DFT results

| crystal | system | theory | remark | E(TS) w.r.t. isolated neutral DB + gas-phase H2 + hole at E_VBM(Ge) [eV] |
|---|---|---|---|---|
| Ge dangling bond back-bonded to two Ge and one O near the GeO2/Ge(001) interface | 0.9 Å into the Ge from interface 1, total charge +1, reaction: Ge-H + H in a bond of the channel → bare Ge + H2 | r2SCAN meta-GGA | one path at one site in one model; more than one step, with one saddle converged; not checked against measurements | 1.62 |